{"compound": "surface-fluorinated (-111)-oriented monoclinic HfO2 (fluorine areal density 18.3 nm⁻²)", "system": "surface Hf atom (bonded to 3 O and 4 F, and to S of the adsorbate; 2.1 Å below the adsorbate-free surface's top heavy atom) beside intact adsorbed H2S, adsorbed at an areal density of 0.76/nm²", "method": "r2SCAN ΔSCF on r2SCAN+rVV10 geometries", "remark": "its lab check passed, but had no case like this; the surface is metastable, as it has a lower form; a bond of the surface opens; less sure for a transition metal in a compound", "Hf 4f7/2 binding energy shift relative to the substrate peak [eV]": 0.95, "Hf 4f7/2 initial-state shift vs. the substrate line [eV]": 0.79, "ΔBE_final(Hf 4f7/2) vs. substrate peak [eV]": 0.16}